Calculated properties

Crystal & Symmetry & Functional & Calculated band-gap energy [eV] \\
\hline
GaAlTe2 & P-6m2 & HSE06+D3 & 1.3 \\